{"formula": "orthorhombic AsS2Sc3", "sg": "Immm, #71", "case": "neutral S_i, relative to the pure elements, supercell of 30 atoms", "xc": "PBEsol", "defect formation energy [eV]": 2.4}
{"formula": "monoclinic Co3Pt4W2", "sg": "C2/m, #12", "xc": "PBEsol", "near-Fermi-level density of states (DOS, window half-width ≈ 0.4 eV) [states/eV per atom]": 0.874, "spin polarisation in the vicinity of the Fermi level [%]": -39.17, "Hill-averaged shear modulus GH [GPa]": 136.4, "polycrystalline Young's modulus (Hill) [GPa]": 353.7, "maximum local spin moment [μ_B]": 1.185, "isotropic Poisson ratio (VRH)": 0.296}